Calculated properties

crystal, symmetry, case, method, remark, formation energy [eV]
GeN4Si2, "P21/m, no. 11", "neutral Si self-interstitial, 28-atom supercell, elemental reference states", PET-OMat-S (machine-learned potential), -, 3.64
AsIn3N2, "P63mc, no. 186", "neutral As on the In site (next to 4 N), 36-atom supercell, elemental reference states", PBE, -, 2.06
C5Ti3W3, "Cm, no. 8", "neutral vacant Ti site (site 1 of 2), 33-atom supercell, elemental reference states", PBEsol, -, 5.22
Ge3W2, "I4/mmm, no. 139", "neutral Ge on the W site, 25-site supercell, μ_Ge at the Ge-rich limit", PW91, doubtful: it includes the strain energy of another functional's geometry, 2.53
AlGaN3Sc, "P3m1, no. 156", "neutral Ga on the Al site, 24-atom supercell, elemental reference states", PET-OMat-S (machine-learned potential), -, 2.34
ordered Si1.5Ge0.5C, "Pmm2, no. 25", "neutral vacant Si site (site 3 of 4), 24-atom supercell, elemental reference states", PBE, -, 0.25
InO3Sc, "P63/mmc, no. 194", "neutral vacant O site (3-fold site), 30-atom supercell, elemental reference states", SevenNet-0+D3(BJ) (machine-learned potential), -, 6.45
indium(III) phosphide, -, "neutral vacant P site, 32-site supercell, μ_In at the In-rich limit", PBE, -, 2.09